DFT results

| Formula | Symmetry | Theory | Remark | Mixing energy relative to In2B2As3Sb and Ga2B2As3Sb in the Cm structure [meV/atom] |
|---|---|---|---|---|
| As6B4GaIn3Sb2 | P1, #1 | r²SCAN+D3(BJ) | doubtful: it includes the strain energy of another functional's geometry | 0.906 |